Ba2SrSeO6 in Fm-3m, No. 225 by MN12-SX => calculated bandgap energy 4.93 eV
AlLaZnIn2 in I4mm, No. 107 by HSE06 => calculated bandgap energy 0.00 eV
Pt2Ag in I4/mmm by optB88-vdW => calculated bandgap energy 0.00 eV
ordered AuGa0.5Al0.5Se2 in I-42m, No. 121 by B1WC => calculated bandgap energy 0.30 eV
Nb2C in P42/mnm, No. 136 by HSE06 => calculated bandgap energy 0.00 eV [experimental value: NbC0.5 (alloy, orthorhombic): band gap = 0 eV (a metal, no gap)]
ordered Ga1.5Al0.5AsBi in Cmm2, No. 35 by r2SCAN+rVV10 => calculated bandgap energy 0.00 eV
InAl2P2As in P3m1, No. 156, biaxial ε∥ = +3%, (10-10) plane by HSE06 => calculated bandgap energy 1.15 eV
Ca4Mg2SSe5 in C2/m by evGW@r2SCAN => calculated bandgap energy 4.53 eV